Computed values

According to PBEsol on HSE06 geometries, a Zr-for-Ga substitution adjacent to the O self-interstitial in beta-Ga2O3 (charge 0, spin 1/2, on the Ga site with 6 O at a mean 2.00 Å, about C1 symmetry, nucleus: Ga with 6 O at 1.86 to 2.18 Å, 3.35 Å from the atom with the most spin) (remark: this charge is never the stable one) has a ⁶⁹Ga nuclear quadrupole coupling eQV_zz/h of -24.1 MHz and an atomic spin population (Voronoi partitioning) of -0.001 electrons. According to PBEsol on HSE06 geometries, a Be-for-Ga substitution adjacent to a Fe-for-Ga substitution in wurtzite GaN (charge 0, spin 3, about C1 symmetry, nucleus: Ga with 4 N at 1.94 to 1.96 Å, 3.22 Å from the atom with the most spin) (remark: a state with opposed spins is lower; not HSE06's ground state; not a gapped ground state in this method) has a ⁶⁹Ga nuclear quadrupole coupling eQV_zz/h of 1.87 MHz and an atomic spin population (Voronoi partitioning) of 0.015 electrons. At the PBEsol on HSE06 geometries level, a Ga-for-Zr substitution adjacent to a Ga-for-Zr substitution in monoclinic ZrO2 (charge -1, spin 1/2, about C1 symmetry, nucleus: Ga with 4 O at 1.91 to 1.94 Å, part of the defect, 2.61 Å from the atom with the most spin) (remark: this charge is never the stable one) shows a ⁶⁹Ga nuclear quadrupole coupling eQV_zz/h of 31.7 MHz and an atomic spin population (Voronoi partitioning) of -0.003 electrons.